We ran DFT-HSE06 on O-deficient site (V_O) with 2 H added, close to the a-Al2O3/a-InGa3Zn2O8 interface (0.7 Å into the amorphous Al2O3 from interface 1) (remark: one site in one model; a lower structure may be missing; the passivant doesn't stay bonded at the defect; includes a wider rearrangement of the stack; an unsure charge correction; not checked against measurements) and found that its binding energy (positive if bound) relative to 2 separate atoms of interstitial H 4.1 Å into the amorphous Al2O3 (Fermi level at the VBM of amorphous InGa3Zn2O8) is 0.67 eV and its binding energy (positive if bound) relative to 2 separate atoms of interstitial H 4.1 Å into the amorphous Al2O3 (Fermi level at the CBM of amorphous InGa3Zn2O8) is 0.67 eV.